Formula & Symmetry & Case & Theory & Remark & ΔE_sub [eV] \\
\hline
hexagonal Ag2Ba2CS & P-6m2, #187 & P substitutional on C (P_C), substitution level 1/4 & GGA-PBEsol & - & -4.13 \\
tetragonal Cl3HRb4 & P4/mmm, #123 & Se substitutional on Cl (Se_Cl) (site 1 of 2), substitution level 1/12 & SevenNet-l3i5 (machine-learned potential) & - & 2.38 \\
hexagonal Pt2Si3 & P6_3/mmc, #194 & Pd substitutional on Pt (Pd_Pt), substitution level 1/12 & SevenNet-0 (machine-learned potential) & - & 0.38 \\
hP12-tungsten diboride & - & C substitutional on B (C_B) (site 2 of 3), substitution level 1/32 & PET-MAD-S 1.6 (machine-learned potential) & - & 2.68 \\
hexagonal SSeW & P-6m2, #187 & Mo substitutional on W (Mo_W) (next to 6 S), substitution level 1/8 & PET-OMAD-S+D3(BJ) (machine-learned potential) & - & -0.23 \\
15R-zinc monosulfide & R3m, #160 & P substitutional on S (P_S) (site 4 of 5), substitution level 1/20 & MACE-MPA-0 (machine-learned potential) & - & 1.61 \\
rhombohedral elemental antimony & - & substitutional As (As_Sb), substitution level 1/32 & GGA-PBEsol & doubtful: it includes the strain energy of another functional's geometry & 0.08 \\
orthorhombic Si5Sn & Fmm2, #42 & Ge substitutional on Si (Ge_Si) (site 6 of 7), substitution level 1/30 & r²SCAN & doubtful: it includes the strain energy of another functional's geometry & 0.00 \\